Computed values

At the GGA-PBEsol level, the band of the bend of CH bonded to two C and Mg (the 4th highest in wavenumber of 4 such; 3 modes per cell) at the reacting site after the step O-SiMe3* + MgCp2 → O-Mg(C5H5)* + Si(C5H5)Me3 (earlier: SiMe3(NMe2) binds at O-H and loses NMe2 as HNMe2) on (101) surface of α-cristobalite SiO2 with 4.9 Q³ silanols/nm² (1.6 nm² supercell) (remark: such values missed their lab check in r2SCAN+rVV10; the product may have lower forms) shows an ω_harm (intensity-weighted mean) of 761 cm^-1.
According to r2SCAN+rVV10, the band of the symmetric C-H stretch of CH2 bonded to two C (one mode per cell) at the reacting site after the step O-H* + Ru(EtCp)(dmpd) → O-Ru(EtCp)* + Hdmpd (dmpd = 2,4-dimethylpentadienyl) on hydroxylated monoclinic HfO2(-111), with 2.3 terminal OH and 2.3 bridging OH per nm² (1.3 nm² cell) (remark: such values missed their lab check in r2SCAN+rVV10; the product may have lower forms) has a harmonic frequency of 2994 cm^-1, an anharmonic frequency (Morse estimate) of 2862 cm^-1 and an ω_harm (D in place of H) of 2181 cm^-1.